| compound | case | method | remark | result |
|---|---|---|---|---|
| a-In–Ga–Zn–O with cation ratio In:Ga:Zn = 3:1:1 | In atom (bonded to 6 O; to 5 O without the defect; 2.65 Å from the defect) at interstitial H (charge -1; as a hydroxyl; nearest metals Zn at 2.5 Å, Ga at 2.5 Å, Zn at 2.5 Å, In at 2.6 Å and In at 2.8 Å) | DFT (r2SCAN) | such values missed their lab check, which had only other elements; a learned potential made the glass; it may ionize in a larger cell; metals trap two of the electrons, and in HSE06 such forms are almost never as stable as charge +1; includes a lasting rearrangement of the glass; the sign means little, as η is near 1 | quadrupole coupling C_Q of ¹¹⁵In -190 MHz; field-gradient asymmetry η 0.96 |
| baddeleyite-type hafnium dioxide | oxygen-site carbon neighboring oxygen-site carbon (C$_\text{O}$–C$_\text{O}$), charge state +2, at the O site coordinated by 3 Hf at 2.04–2.14 Å | DFT (r2SCAN) | such values missed their lab check | initial-state O 1s binding-energy shift from the perfect crystal (one atom 2.7 Å from the defect's centre, the 3rd highest in value of 3 sorts there) 0.26 eV; initial-state O 1s binding-energy shift from the perfect crystal (one atom 2.7 Å from the defect's centre, the 2nd highest in value of 3 sorts there) 0.39 eV; initial-state O 1s binding-energy shift from the perfect crystal (one atom 2.7 Å from the defect's centre, the highest in value of 3 sorts there) 0.73 eV; initial-state O 1s binding-energy shift from the perfect crystal (one atom 2.8 Å from the defect's centre) 0.42 eV; initial-state O 1s binding-energy shift from the perfect crystal (one atom 2.9 Å from the defect's centre) 0.28 eV; initial-state O 1s binding-energy shift from the perfect crystal (one atom 3.1 Å from the defect's centre, the lower in value of 2 sorts there) 0.51 eV |
| reaction CoF(NH$_{2}$)(g) + e⁻ → Co(NH$_{2}$)(g) + F⁻(g) | - | ωB97M-V//ωB97X-D3(BJ) | not checked against measurements; spin-contaminated | thermochemical threshold energy at 0 K 1.98 eV |
| amorphous SiO$_{2}$ film surface with an areal OH density of 4.1/nm² | reaction CHO2* + H2O → HCOOH + OH* at a full inhibitor layer of HCOOH (bound by HCOOH + OH* → CHO2* + H2O; 4.1 per nm²), supercell area 1.45 nm², p$_{gas}$ = 10 Pa | transition-state theory on r2SCAN+rVV10 | this method missed its lab check on layers' densities and losses; one patch of a glass that a learned potential made; the reference surface relaxed to a lower form; the slab has a lower form | Arrhenius activation energy of the reaction from the adsorbed state (250 °C) 0.21 eV; log10 of the prefactor of the reaction from the adsorbed state in s⁻¹ (250 °C) 10.4; log10 of the rate constant of the reaction from the adsorbed state in s⁻¹ (250 °C) 8.3; log10 of the reverse rate constant in s⁻¹ (250 °C) 6.4; Arrhenius activation energy of desorption of the gaseous product (250 °C) 0.44 eV; log10 of the prefactor of desorption of the gaseous product in s⁻¹ (250 °C) 16.2 |